At the CCSD(T)//ωB97X-D3(BJ) level, the reaction NbCl4(NCO)(g) → NbCl4(g) + NCO(g) (remark: not checked against measurements; some of this molecule's thresholds have a large triples correction) shows a bond dissociation energy at 0 K of 3.22 eV.